Ta3Ti5 (P4/mmm) by r2SCAN+D3(BJ)+SOC -> formation energy 0.11 eV per atom
CMgScY2 (P4/mmm) by DFT-LDA (remark: doubtful: it includes the strain energy of another functional's geometry) -> formation energy -0.25 eV per atom